Within BEEF-vdW, monoclinic intermetallic Cu2Ni3Pd2 (Cm) (remark: doubtful: it includes the strain energy of another functional's geometry) is found to have an energy relative to the composition-weighted average of Cu2Pd5 and Cu2Ni5 in their C2/m forms of 22.07 meV atom⁻¹.